formula, space group, case, functional, remark, result
Zr₆TiC₇, C2/m, "Zr-site Sc (site 1 of 3), 1 in 18", HSE, -, substitution energy E_sub 1.19 eV
InSiTe₃, P3̄1m, "Si-site Bi, 25% Bi", r²SCAN+D3(BJ), -, lattice parameter along the a axis 7.182 Å; c 7.229 Å; average bond length at the dopant site (4 nearest neighbors) 2.894 Å; atomic volume change ΔΩ/Ω0 3.291 %
NiPtBi₂(101̄0) slab, P3̄m1, 11.1 Å film, vdW-DF-C09, -, E_vac − EF 4.15 eV
Al₂V₂O₇, C2/c, -, HSE, -, theoretical energy band gap 2.44 eV
SrTiSi₂O₇, Cmcm, "Si-site Sn, 1 in 8", HSE, doubtful: a label or description may not fit the structure that was computed, average bond length at the dopant site (4 nearest neighbors) 1.951 Å
ordered CoSe₁.₇₅S₀.₂₅, R3, -, SevenNet-0 (machine-learned potential), -, bulk modulus K 111 GPa
Zr₃Ru₂NiGa₃(101̄0) slab, P6̄2m, 6.1 Å film, GGA-PBEsol, -, surface energy γ 2.20 J/m²
NiAgCu₂(112̄0) slab, R3̄m, 7.9 Å film, GGA-PBEsol, -, density of electronic states g(E) within roughly 0.2 eV on either side of the Fermi level 0.613 states/eV per atom; spin polarization P close to the Fermi level -23.50 %; largest single-site spin moment (m_max) 0.418 Bohr magnetons
MoNi₂(001) slab, I4/mmm, 5.4 Å film, GGA-PBEsol, -, surface energy γ 2.48 J/m²
MgCd₃Hg₄Te₈, Pmm2, -, HSE, -, theoretical widest band gap in the vicinity of the Fermi level 0.634 eV; theoretical energy of the lowest unoccupied state relative to the highest occupied state 0.634 eV
Sc₆Zr₂Ag, -, "slab model of the (101̄0) surface, about 15 Å thick (on the ordered crystal's own axes), with Hf for the outermost Sc", GGA-PBEsol, -, density of electronic states g(E) within roughly 0.2 eV on either side of the Fermi level 1.548 states/eV per atom
TiGa6, P63/mmc, "neutral Ti-on-Ga antisite (site 1 of 2), 28-atom cell, Ga-rich", WC, doubtful: it includes the strain energy of another functional's geometry, ΔEf 1.74 eV
BaGaAl, P4/nmm, "(100) surface, 8.9 Å film", rSCAN, -, theoretical energy band gap 0.00 eV
Au₃Sn₄(100) slab, C2/m, 7.5 Å film, GGA-PBEsol, -, average nearest-neighbor distance ⟨dNN⟩ 2.758 Å; vertical distance between the film's topmost and bottommost nuclei 6.701 Å; shortest interatomic distance 2.675 Å
Ag₂SnSbTe₄, P2/m, -, HSE12, -, density of electronic states g(E) within roughly 0.4 eV on either side of the Fermi level 0.212 states/eV per atom
Hg₂ZnSTe₂(100) slab, I4̄m2, 8.7 Å film, HSE, -, electron affinity (EA) 4.18 eV
Nb₄NiInC₂, P6̄m2, "neutral Nb self-interstitial, 32-atom cell", r²SCAN+rVV10, -, density of electronic states g(E) within roughly 0.4 eV on either side of the Fermi level 0.502 states/eV per atom
MnCoGe, P6₃/mmc, "Ge-site Pb, 1 in 12", GGA-PBEsol, -, density of electronic states g(E) within roughly 0.4 eV on either side of the Fermi level 0.794 states/eV per atom; spin polarization P close to the Fermi level -11.76 %; total magnetic moment per cell 35.64 Bohr magnetons; largest single-site spin moment (m_max) 2.643 Bohr magnetons
FeCuO(110) slab, P4/nmm, 8.0 Å film, GGA-PBEsol, "not the ground state; doubtful: the cell, or its vacuum, may be too small for this result", surface energy γ 0.86 J/m²
ordered Sn₀.₁₂₅Ge₀.₂₅Si₀.₆₂₅, Amm2, "Sn-site Pb, 1 in 4", HSE, -, theoretical widest band gap in the vicinity of the Fermi level 0.213 eV; theoretical energy of the lowest unoccupied state relative to the highest occupied state 0.213 eV
AuAg₂GeSe₄, I4̄, "Ag-site Cd (site 2 of 2), 1 in 8", GGA-PBEsol, -, density of electronic states g(E) within roughly 0.4 eV on either side of the Fermi level 0.427 states/eV per atom
Co₃Si₇, Im3̄m, "Si-site Ga (4-fold site), 1 in 28", r²SCAN+rVV10, doubtful, substitution energy E_sub -0.18 eV
Y8GaTe4S3, R-3m, -, HSE, -, density of electronic states g(E) within roughly 0.4 eV on either side of the Fermi level 0.310 states/eV per atom
TaNi₂Cu, Pmmn, -, r²SCAN, -, atomic volume 12.4 Å3/atom